Calculated properties

* ordered In0.5Ga0.5Sb (space group P4/mmm): r2SCAN unit cell dimension a 4.188 Å, lattice parameter c 5.955 Å, density 6.807 g cm⁻³, ⟨d_NN⟩ 2.961 Å, minimum first-shell coordination distance d_min of Sb 2.961 Å, longest Sb bond length in the first coordination shell 2.977 Å
* AsIn6P4Sb (space group P3m1), -3% (0001) biaxial strain: r2SCAN unit cell dimension a 4.135 Å, lattice parameter c 21.46 Å, density 5.276 g cm⁻³, ⟨d_NN⟩ 2.568 Å, minimum first-shell coordination distance d_min of In 2.543 Å, longest In bond length in the first coordination shell 2.818 Å